substrate-free film of 8 cation planes cut parallel to (100) from a halite-type MgO crystal (Fm-3m), 2×2 slab, coverage of 4 HF per 35 Å² on each face / r²SCAN+rVV10 (remark: not checked against measurements) / mean cation q<sub>Bader</sub> (cation layer 1 from the surface, two-face average) 1.69 e / mean cation q<sub>Bader</sub> (cation layer 2 from the surface, two-face average) 1.68 e / mean cation q<sub>Bader</sub> (cation layer 3 from the surface, two-face average) 1.67 e / mean cation q<sub>Bader</sub> (cation layer 4 from the surface, two-face average) 1.67 e